At the DFT (r2SCAN) level, Hf2CN (space group I41/amd) shows a D_calc of 13.20 g/cm3, an energy above the lowest-energy combination of other phases of -13 meV per atom, an atomization energy per atom of 7.85 eV per atom and a DOS at EF of 0.20 per eV per atom.

According to DFT (r2SCAN), CoSiP (space group Pmn21) (non-spin-polarized) has a D_calc of 5.07 g/cm3, an atomization energy per atom of 4.57 eV per atom and a DOS at EF of 0.34 per eV per atom.

According to DFT (r2SCAN), Sn6CuPa2 (space group Fm-3m) has a D_calc of 9.34 g/cm3, an energy above the lowest-energy combination of other phases of 220 meV per atom, an atomization energy per atom of 4.05 eV per atom and a DOS at EF of 0.80 per eV per atom.

At the r2SCAN+U level, Cs2V2HF5 (space group Amm2) shows a D_calc of 4.24 g/cm3.